Computed values

Formula & Case & Theory & Remark & Result \\
\hline
hydroxylated tetragonal SrTiO3(001), SrO-ended, with 3.3 OH that bridge two Sr and 3.3 lattice OH per nm² & etch step *Sr + *OH + HF(g) + H2O(g) → *Sr-F + H2O(g) + H2O(g) (HF turning OH into H2O, with H2O as the proton's relay, with its F going to Sr), 1.21 nm² surface cell & r²SCAN+rVV10 & not checked against measurements; a higher saddle may lie on the way; the saddle covers only a later part of the step; the saddle covers only part of the step; the saddle may be that of another motion; the surface is metastable, as it has a lower form & reverse barrier height referenced to the adsorbed products 0.07 eV \\
O vacancy defect near the interface of an amorphous Al2O3 film with a β-Ga2O3(-201) substrate & 0.7 Å into the amorphous Al2O3 from interface 2, total charge +1, reaction: H in the O vacancy → the vacancy + H on a nearby anion & HISS & one path at one site in one model; the products have a lower arrangement; not checked against measurements & reverse barrier 0.00 eV; ΔE_rxn 2.49 eV \\
GaN(0001), with three Cl for every four top Ga atoms & etch step *GaCl2 + *N + HF(g) + H2O(g) → *GaCl2-F + *N-H + H2O(g) (HF splitting its H-F bond over GaCl2 and N, with H2O as the proton's relay), 1.05 nm² cell & ωB97M-V//r²SCAN+rVV10 & not checked against measurements; a higher saddle may lie on the way; other bonds change too; the polar slab has an unscreened field; the product isn't quite the equation's; the saddle covers only a later part of the step; the saddle covers only part of the step & reverse barrier height referenced to the adsorbed products 1.43 eV \\
H-covered diamond(111) & reaction H* + H* → H2(g) (recombinative desorption) at two neighbouring top atoms (C-H and C-H), 0.88 nm² supercell & RPBE//r²SCAN+rVV10 & r2SCAN+rVV10 missed its lab check on barriers; a spin crossing wasn't calculated; a structure isn't fully relaxed & reverse activation barrier E_a,r with respect to the adsorbed products 0.15 eV \\
OH-terminated SiO2(101) (α-cristobalite, single silanols, 4.9 OH nm⁻²) & etch step (*O)HfF3 + HF(g) + H2O(g) → *OH + HfF4(g) + H2O(g) (HF breaking the last Hf-O back bond, with H2O as the proton's relay; once the site has reacted with 2 HF; Hf in place of the reacting Si atom; the site also has a dative bond to *OH), 1.63 nm² surface cell & r²SCAN+rVV10 & this method missed its lab check on barriers; a barrierless path may exist; a higher saddle may lie on the way; the reference surface relaxed to a lower form; the saddle covers only a later part of the step; the saddle covers only part of the step & reverse activation energy from an intermediate 0.39 eV \\
β-Si3N4(0001) surface with 6.0 NH2 and 6.0 NH groups per nm² & etch step (*N)SiF3 + NH3(g) → *NH + SiF3(NH2)(g) (NH3 breaking the last Si-N back bond; once the site has reacted with 2 HF), 1.50 nm² surface cell & RPBE//r²SCAN+rVV10 & r2SCAN+rVV10 missed its lab check on barriers; a higher saddle may lie on the way; the by-product is still bonded; the saddle covers only a later part of the step; the saddle covers only part of the step & reverse barrier height referenced to the adsorbed products 0.76 eV \\
O vacancy near the interface of HfO2 on SiO2 on Si(001) & 0.3 Å into the Si from interface 1, the upper (001) face of Si against SiO2, total charge +1, reaction: Si-H-Si → Si-Si + H on a nearby anion & r²SCAN & one path at one site in one model; the products have a lower arrangement; not checked against measurements & reverse barrier 1.35 eV; ΔE_rxn 0.86 eV \\
clean Si(001)-2×1 & reaction InCl3(g) → InCl2* + Cl* (dissociative adsorption; the two halves go to neighbouring atoms of two dimers in one row) at whichever two nearby dimer atoms give the lowest path (bare Si and bare Si), 2.36 nm² cell & rev-vdW-DF2//r²SCAN+rVV10 & r2SCAN+rVV10 missed its lab check on barriers; a barrierless path may exist; a higher saddle may lie on the way; a lower path may exist; a spin crossing wasn't calculated; a state with two lone dangling bonds may have a lower, spin-polarized form; its electronic state is in doubt; other bonds change too; the path was followed in a higher electronic state; the saddle covers only a later part of the step; the saddle may be that of another motion & reverse barrier 0.19 eV \\